Computed values

AlSc2SiGe in Imm2, orthorhombic
functional: PET-OMat-S (machine-learned potential)
volume: 18 Å³/atom

GaHg2CsSe4 in I222, orthorhombic
functional: r2SCAN
lowest optical phonon at the zone centre (negative if imaginary): 19.82 cm⁻¹
mean electronic relative permittivity: 5.230
long-wavelength refractive index (mean over directions): 2.287

Hg2Mn2MgTe5 in Imm2, orthorhombic
functional: PBEsol
remark: not the ground state
volume: 32 Å³/atom

CdThNAs in R-3m, rhombohedral
functional: PBEsol
remark: doubtful
mean electronic relative permittivity: 12.38
long-wavelength refractive index (mean over directions): 3.518